compound; symmetry; system; functional; remark; result
a-In-Zn-O (cation ratio In:Zn = 5:1); -; "O atom (bonded to 3 In and 1 Zn; 2.65 Å from the defect) at an O vacancy (charge +2; the missing O was bonded to 3 In and 1 Zn; nearest metals In at 2.2 Å, In at 2.3 Å, Zn at 2.7 Å, In at 2.7 Å and In at 3.4 Å)"; HSE06 on r2SCAN geometries; "such values missed their lab check; a learned potential made the glass"; ¹⁷O quadrupole coupling constant (C_Q) 2.03 MHz
monoclinic (P21/c) Hf0.5Zr0.5O2 with Mg on 6.25% of the cation sites and Ta on 12.5% of the cation sites; -; stress-free, one quasi-random Hf13Zr13Ta4Mg2O64 cell; r2SCAN+rVV10; -; "effective coordination number around Ta 6.3; mean bond distance of Ta to its bonded neighbours 2.032 Å; effective coordination number around Hf 6.7; mean bond distance of Hf to its bonded neighbours 2.123 Å; effective coordination number around Zr 6.7; mean bond distance of Zr to its bonded neighbours 2.134 Å"
a-InGaZnO (In:Ga:Zn = 3:1:1); -; Zn atom (bonded to 5 O at 1.98 to 2.13 Å), quenched, defect-free, sample ID 8; r²SCAN; "such values missed their lab check; a learned potential made the glass"; "QCC C_Q for Zn-67 6.7 MHz; EFG asymmetry parameter η 0.51"
α-Ge; -; Y_Ge center, at the measured lattice, charge 0, spin 1/2, about C3v symmetry, nucleus: Ge with 3 Ge at 2.51 to 2.52 Å and 1 Y at 3.58 Å, with the most spin; r2SCAN on HSE06 geometries; "this charge is never the stable one; probably depends on the cell's size; sensitive to the k-mesh"; Voronoi spin population of the atom 0.152 electrons
a shorted capacitor of wurtzite Al0.67Sc0.33N (0001) between Mo(110) electrodes; -; 8 cation planes thick, ordered alloy with zigzag chains of the rarer cation, bcc Mo strained to fit the film, abrupt single-domain model, with 1/3 N removed and 1/3 O added for each outermost cation at its top interface, polarized toward the top interface, planes counted from the interface that the polarization points away from; r2SCAN+rVV10; not checked against measurements; "mean Bader charge per cation in cation plane 1 2.18 e; mean Bader charge per cation in cation plane 2 2.23 e; mean Bader charge per cation in cation plane 3 2.23 e; mean Bader charge per cation in cation plane 4 2.23 e; mean Bader charge per cation in cation plane 5 2.23 e; mean Bader charge per cation in cation plane 6 2.23 e"
AuAl2; Fm-3m; free-standing 0.69 nm thick (111) film, 6 atomic layers, both faces Al-terminated and cut 0.87 Å above the next Au layer, 300 K, current along [1-21]; RPBE on rescaled r2SCAN geometries; not checked against measurements; "ballistic conductance per unit width for a Fermi level shift of -0.2 eV 6.83 G₀/nm; ballistic conductance per unit width for a Fermi level shift of -0.1 eV 5.91 G₀/nm; ballistic conductance per unit width for a Fermi level shift of +0.1 eV 7.60 G₀/nm; ballistic conductance per unit width for a Fermi level shift of +0.2 eV 6.68 G₀/nm"
a-InGaZnO (In:Ga:Zn = 1:3:6); -; "Zn atom (neighbours O at 1.86, 1.95 and 2.05 Å; H at 1.67 Å; nearest metal Zn at 2.72 Å; 1.67 Å from the defect) at interstitial H (charge -1; as H on metal; nearest metals Zn at 1.7 Å, Ga at 1.9 Å, Zn at 2.1 Å, Ga at 2.4 Å and Zn at 2.9 Å)"; r²SCAN; "not checked against measurements; a learned potential made the glass; usually not the lowest form at this charge; without the cell's charged background, about 0.2 eV higher per unit of positive charge; with the core hole its sign may differ"; "initial-state Zn 1s binding energy relative to the average for zinc in the defect-free film 0.18 eV; initial-state chemical shift of the Zn 1s XPS binding energy from the same atom's defect-free value 0.02 eV"
GaN capped with Si3N4 on its polar surfaces; -; "N dangling bond (backed by two Si and one Ga) (charge -1; 1.2 Å into the amorphous Si3N4 from the interface at the Ga face (0001) of GaN; nearest its centre are N at 0.0 Å, Si at 1.7 Å and Si at 1.7 Å) in a stack"; PBEsol on HSE06 geometries; "atoms' shifts narrowly missed their lab check; one small model of the interface"; "defect-induced initial-state N 1s core-level shift for one atom 0.0 Å from the defect center -2.09 eV; initial-state contribution to the defect-induced Si 2p binding-energy shift ΔE_B of an individual atom 1.7 Å from the defect center (algebraically lower of 2 distinct shifts at that distance) -0.88 eV; defect-induced ΔE_B(Si 2p) (initial state, one atom 1.7 Å from the defect center, higher of 2 distinct values there) -0.75 eV; defect-induced initial-state Ga 2p core-level shift for one atom 1.9 Å from the defect center -0.74 eV; defect-induced initial-state N 1s core-level shift for one atom 2.7 Å from the defect center -0.67 eV; defect-induced initial-state N 1s binding-energy shift averaged over 2 atoms 2.8 Å from the defect center -0.51 eV"
zircon-type HfSiO4; -; (F_O–V_Hf) defect complex, charge -1, C1 symmetry, local vibrational mode: the 2nd highest of 3 found about its light atoms, mainly a stretch of Si-O, in a phonon gap; RPBE at r2SCAN's lattice; its lab check passed, but had no case like this; mode frequency (harmonic) 761 cm⁻¹
α-In2Se3-type monolayer of Al2Se2Te (Se-Al-Te-Al-Se from the bottom); -; in a form with sixfold metals and the middle anion off-centre, on the polar form's lattice; r2SCAN+rVV10; "not checked against measurements; the gap closes away from the polar form, so it's sensitive to the k-mesh"; E − E_polar 18.79 meV per 5-atom cell
rhombohedral LaAlO3; -; (F_O–N_O) defect complex, most stable geometry for each charge state; HSE06; "rough, as the host's stress is far from linear; the supercell may bias an open shell's anisotropy; its two charges lie on unlike sites or axes; it may have changed its form; not checked against measurements"; defect level E(+1/0) − E_v, (001) biaxial strain of -2% 1.843 eV
5-layer stack of BN in Ab Bc Ca Ac Ca stacking; -; stacking sequence read from the bottom up, capital letters denote anions; optB86b-vdW; "not checked against measurements; this method probably binds layers somewhat too strongly"; interlayer binding energy E_b per interface 25.44 meV/Å^2
Ta2C; P-3m1; Fe on Ta's site; PBEsol on r2SCAN geometries; -; atomic magnetic moment of iron 1.72 Bohr magnetons
β-ZrF4(100) decorated with a single ZrF4 unit; -; ligand transfer F* + HBr → Br* + HF, which hands Br to the added Zr atom (originally bonded to 6 F), 1.54 nm² supercell; HSE06-D3(BJ)//r2SCAN+rVV10; r2SCAN+rVV10 missed its lab check on barriers; "E(TS) − E(adsorbed state) 0.44 eV; transition state energy with respect to the separated reactants -0.07 eV; reverse activation energy from the adsorbed products 0.24 eV"
a-InGaZnO (In:Ga:Zn = 5:1:3); -; "O atom (bonded to 2 In and 1 Ga; 2.68 Å from the defect) at interstitial H (charge -1; as a hydroxyl; nearest metals In at 2.5 Å, In at 2.6 Å, In at 2.6 Å, Ga at 2.7 Å and Zn at 3.0 Å)"; r²SCAN; "not checked against measurements; a learned potential made the glass; it may ionize in a larger cell; metals trap two of the electrons, and in HSE06 such forms are almost never as stable as charge +1; without the cell's charged background, about 0.2 eV higher per unit of positive charge; with the core hole its sign may differ"; "initial-state O 1s binding energy relative to the average for oxygen in the defect-free film -0.25 eV; initial-state chemical shift of the O 1s XPS binding energy from the same atom's defect-free value -0.42 eV"
organosilicate glass (SiCOH) with 25% of its bridges as Si-CH2-Si (Si32C16O48H32 model); -; reaction Si-O + H2S → Si-SH + H-O of one molecule with one Si-O bond, with the unreacted molecule next to a single site chosen for low TS energy (bond length 1.63 Å, attacked Si bound to 3 O and 1 C, leaving O bound to 2 Si at 138° to the bond); r2SCAN+rVV10; the glass is a bond-switching model; "Si–O distance (attacked atom to leaving atom) 1.64 Å; distance of the molecule's sulfur atom from the attacked silicon atom 4.36 Å; separation between the incoming molecule's S and the transferred H 1.35 Å; interatomic distance between the departing O and the migrating H 3.38 Å"